- Pt4AlSi (P4/mmm): DFT (r2SCAN) formation energy -0.9 eV per atom
- NbSn3 (Imm2): DFT (r2SCAN) N(E_F) 0.40 per eV per atom
- Rb3Sr2PuO6 (C2/m): DFT (r2SCAN) formation energy -2.5 eV per atom
- Tl2PtBr4Cl2 (C2/m): r2SCAN+rVV10 thallium electric field gradient (V_zz) 1.93 ×10²¹ V/m², (V_xx − V_yy)/V_zz at the Tl site 0.17, bromine electric field gradient (V_zz) 53.3 ×10²¹ V/m², (V_xx − V_yy)/V_zz at the Br site 0.03, abs(C_Q) for Br 398 MHz, highest nuclear quadrupole resonance frequency of bromine 199 MHz
- CoO2 (Pnnm): hybrid DFT (HSE06) computed lowest direct bandgap 0.62 eV
- BaLa5S6 (C2/m): r2SCAN+rVV10 single-crystal elastic constant C11 132 GPa, single-crystal elastic constant C12 43.1 GPa, single-crystal elastic constant C13 63.0 GPa, single-crystal elastic constant C22 133 GPa, single-crystal elastic constant C23 63.2 GPa, single-crystal elastic constant C33 112 GPa
- V4InAlN2 (P-6m2): DFT (r2SCAN) formation energy -0.8 eV per atom
- NH4Al(CO3)(OH)2 (Pnma): r2SCAN+rVV10 shifted to the HSE06 gap long-wavelength index of refraction 1.56, optical dielectric constant 2.43, 589 nm refractive index 1.57, long-wavelength Δn 0.115, birefringence at 589 nm 0.120, V-number 78
- Mn2Ru (Fd-3m): DFT (r2SCAN) imaginary dielectric function ε_2 (interband only) at 3 eV 23, imaginary dielectric function ε_2 (interband only) at 5 eV 11
- Na3Ta2NbN6 (C2/m): DFT (r2SCAN) mean Na Bader volume 7.9 Å^3, mean Ta Bader volume 9.8 Å^3, mean Nb Bader volume 9.8 Å^3, mean N Bader volume 14.9 Å^3
- Er5Sb3 (Pnma): r2SCAN+rVV10 reflectivity for light of wavelength 450 nm 39 %, reflectivity for light of wavelength 550 nm 37 %, reflectivity for light of wavelength 633 nm 38 %, reflectivity for light of wavelength 650 nm 38 %
- Y3AsTe2 (Immm): r2SCAN+rVV10 reflectivity for light of wavelength 450 nm 24 %, reflectivity for light of wavelength 550 nm 20 %, reflectivity for light of wavelength 633 nm 17 %, reflectivity for light of wavelength 650 nm 17 %
- TiNbGe (I4/mmm): DFT (r2SCAN) mean Ti Bader volume 11.7 Å^3, mean Nb Bader volume 16.1 Å^3, mean Ge Bader volume 23.1 Å^3
- Cu4Te3S (Pmn2_1): DFT (r2SCAN) nearest-neighbour Cu–S distance 2.22 Å, nearest-neighbour Cu–Te distance 2.53 Å
- TlCd3(CO3)4 (R32): DFT (r2SCAN) average electron effective mass 7.50 mₑ
- SrPuBr6 (R-3): r2SCAN+U nearest-neighbour Pu–Br distance 2.77 Å, nearest-neighbour Sr–Br distance 3.07 Å